Computed values

crystal  space group  case  method  remark  result  experimental value
PdNd2O4  I4/mmm, #139  -  DFT (PBEsol)  -  formation energy -2.61 eV per atom  -
TiZrHf2N4  R3m, #160  -  DFT (PBE)  doubtful: it includes the strain energy of another functional's geometry  formation energy -1.73 eV per atom  -
pre-perovskite lead titanate  -  -  DFT (PBE)  -  electron effective mass 1.11 electron masses  -
Nb2RuHf2N5  R3m, #160  in the Hf2ZrNb2N5 lattice  DFT (r2SCAN)  -  calculated band gap 0.00 eV  -
FeTmBC  P41, #76  -  DFT (PBE)  -  volume 12.5 Å³ per atom  -
NbVO4  Cmmm, #65  ε_[010] = +2%, uniaxial  PET-OMat-S (machine-learned potential)  -  volume 11.8 Å³ per atom  -
NbHfO4  R-3m, #166  (0001) biaxial strain, ε = -2%  DFT (PBEsol)  -  strain normal to the (0001) plane 2.662 %  -
MoVTiSi6  P2, #3  -  DFT (r2SCAN)  -  density of states within about 0.2 eV of the Fermi level 0.360 states/eV per atom  -
MoW2ZrN4  P2/m, #10  ε_[100] = -0.8%, uniaxial  SevenNet-0 (machine-learned potential)  -  energy relative to the unstrained cell 0.745 meV/atom; uniaxial stress, positive in tension -2.809 GPa  -
AlSc5N6  P31m, #157  in the Ga5AlN6 lattice  HSE03  -  calculated band gap 3.93 eV  -
YInGa4N6  Cm  -  GFN1-xTB (tight binding)  without LO-TO splitting  highest zone-center phonon 591 cm⁻¹  -
NbLaBa2O6  C2/m, #12  (001) biaxial strain, ε = -2%  DFT (PBEsol)  -  longest distance from O to its first shell of neighbours 1.996 Å; strain normal to the (001) plane 2.107 %  -
aluminum monoxycarbide  P-6m2, #187  pressure: 3 GPa  DFT-LDA  -  mean electronic relative permittivity 5.232; long-wavelength refractive index (mean over directions) 2.287; lowest optical phonon at the zone centre (negative if imaginary) 315.9 cm⁻¹  Al2CO (hexagonal, P63mc) at ambient pressure: refractive index = 2.11 (at 589 nm, in the basal plane)
IrCaBa2O6  Fm-3m, #225  -  DFT (PBEsol)  doubtful  density of states within about 0.2 eV of the Fermi level 0.407 states/eV per atom  -
AuSbSe2  C2/m  -  DFT (PBE)  -  density 8.288 g/cm³; mean distance to the nearest neighbour 2.778 Å; lattice constant a 7.238 Å; lattice constant b 4.068 Å; lattice constant c 7.081 Å; β of the conventional cell 113.6 °  -
Bi2Sn2Ni3  Cm, #8  ε_[100] = -2%, uniaxial  DFT (PBE)  -  volume 19.8 Å³ per atom  -
Ga4TeSe2S  -  sheet  hybrid DFT (HSE06)  -  calculated band gap 2.50 eV  -
CdSnO2  P4mm, #99  -  DFT-LDA  -  volume 16.2 Å³ per atom  -
PdAgCo2  P2/m, #10  -  DFT (PBEsol)  -  magnetic moment 0.93 μB per atom  -
GeSiC2  P-6m2, #187  (0001) biaxial strain, ε = -0.75%  MACE-MPA-0+D3(BJ) (machine-learned potential)  doubtful: it relaxed to a cell whose proportions differ from the given one's by over 8%  energy relative to the unstrained cell 2.904 meV/atom; mean in-plane stress, positive in tension -4.133 GPa  -
rock-salt YSe  Fm-3m  -  r2SCAN+rVV10  -  density of states within about 0.2 eV of the Fermi level 0.488 states/eV per atom; mean Fermi velocity 8.658 10⁵ m/s  -
m-hafnium oxide  -  biaxially strained by -2.25% in the (001) plane, cell otherwise fixed  DFT (PBEsol)  -  energy relative to the unstrained cell 21.86 meV/atom; mean in-plane stress, positive in tension -13.88 GPa  -
M'-yttrium tantalate  P2/c, #13  -  DFT (PBE)  -  hole mass (harmonic mean over directions) 1.843 m_e  -
VPt4Si3  Pm, #6  -  revTPSS  -  magnetic moment 0.24 μB per atom  -